Computed values

Formula, Case, Method, Remark, "Solution energy per In, taking up bixbyite In2O3 and giving off monoclinic ZrO2 [eV per In]"
free-standing (001) slab of polar orthorhombic (Pca21) ZrO2 with 6 cation layers, "c as the polar axis, (1×2) cell, adsorbates: 2 OH⁻ (positive face) and 2 H⁺ (negative face), defects per 53 Å² cell: 2 In_Zr and 1 V_O, dopant site: outermost cation layer at the positive polar face", PBEsol on r²SCAN+rVV10 geometries, not checked against measurements; includes a lasting rearrangement of the host, 0.047